Calculated properties

With DFT-PBEsol, we obtain for Al diffusion along the Σ19 (116)[1-10] symmetric tilt grain boundary in bcc Mo (remark: the same calculation in r2SCAN missed its lab check; may depend on the cell's width; a lower path may exist) a migration barrier of the Al_Mo–V_Mo complex in the [33-1] direction of 2.55 eV.